DFT results

| Crystal | Space group | Theory | G-modulus [GPa] | Modulus of elasticity in tension [GPa] |
|---|---|---|---|---|
| silicon monotelluride | Cmc21 | r2SCAN+D4 | 17 | 43 |
| Mn2Fe3Ga3 | Pmmm | r²SCAN | 62 | 159 |
| KNa2FeO3 | Pnma | r2SCAN+U | 32 | 81 |
| V4Ge2C | P-62m | r²SCAN | 105 | 261 |